First-principles data

Crystal & System & Theory & Remark & log10 of the forward rate constant in s⁻¹ at 200 °C & log10 of the forward rate constant in s⁻¹ at 300 °C & log10 of the forward rate constant in s⁻¹ at 400 °C \\
\hline
reaction NiCl* → Ni* + Cl* on Ni-terminated δ-Ni2Si(100) (axes b < a < c) precovered with 15.3 Si per nm² & cell cross-section 1.05 nm^2 & harmonic transition-state theory on rev-vdW-DF2 & this method missed its lab check on clean surfaces' barriers; a bond is so stretched that an adsorbate may be little more than its pieces; the barrier may be far too high, as the path may not begin at the reactant's lowest pose & 6.6 & 7.6 & 8.3 \\